Calculated properties

orthorhombic ScPb$_2$TaO$_6$ (Pmm2, orthorhombic) (ε$_{biax}$ = +1% in the (001) plane, all other strains zero) was studied in DFT-PBEsol, where its elastic strain energy equals 2.523 meV/atom and its direction-averaged in-plane stress σ$_{ip}$ (positive for tension) equals 3.326 GPa.
Within DFT-PBEsol, Ru3RhCo2Al6 (Cm) (-3.6% biaxial strain in the (001) plane) is found to have a lattice constant a of 8.009 Å, a cell length b of 5.635 Å, a c lattice constant of 6.683 Å, a ρ of 7.929 g/cc, an avg. NN distance r$_{NN}$ of 2.433 Å and a shortest Co–neighbor distance in the first coordination shell of 2.436 Å.
Within DFT-PBEsol, a 2D form of TiOCl (in-plane ε$_{xx}$ = ε$_{yy}$ = +2.4%) is found to have an avg. NN distance r$_{NN}$ of 2.167 Å, a vertical height h between the lowest and highest atoms of 4.821 Å, a shortest Cl–neighbor distance in the first coordination shell of 2.420 Å and a d$_{max}$ from Cl to its first coordination shell of 2.420 Å.
orthorhombic RbSrMnO$_3$ (Cmce, orthorhombic) was studied in DFT-r2SCAN, where its largest atomic spin magnetic moment equals 3.630 μ_B.
Mg2SSe (P4/mmm) (+0.75% uniaxial strain along [110]) was studied in DFT-PBE, where its m$_e$* equals 0.31 m_0.
Within DFT (LDA), monoclinic AlGeSiO$_6$ (P2, monoclinic) (+1.6% equibiaxial strain in (001)) is found to have a d$_{max}$ from Ge to its first coordination shell of 1.752 Å and an ε$_⊥$ (normal to the (001) plane) of -2.355 %.
Within LAK, NiAg7 (Cmmm) is found to have a density of electronic states g(E) within roughly 0.2 eV on either side of the Fermi level of 0.343 states/eV per atom.
hexagonal TaN (P$\bar{6}$2m, hexagonal) was studied in r2SCAN+SOC, where its formation energy equals -1.35 eV per atom. As measured, TaN (phase not stated) has a formation enthalpy of -58.2 kcal/mol (298 K).
monoclinic BaZnOSe (Pm, monoclinic) (+3% equibiaxial strain in (001)) was studied in PW91, where its m$_e$* equals 0.38 m_0.
Within PBE+D3, trigonal PbCd$_2$Te$_3$ (P3m1, trigonal) is found to have a formation energy of -0.32 eV per atom.
monoclinic ordered Sn$_{0.125}$Si$_{0.875}$C (Pm, monoclinic) was studied in DFT-r2SCAN (remark: without LO-TO splitting), where its highest Γ-point phonon frequency equals 927 cm-1.
Within MACE-MPA-0 (machine-learned potential), rhombohedral In$_4$Ga$_3$P$_2$As$_5$ (R3m, rhombohedral) (-2.4% equibiaxial strain in (0001)) is found to have an elastic strain energy of 11.18 meV/atom and a direction-averaged in-plane stress σ$_{ip}$ (positive for tension) of -2.915 GPa.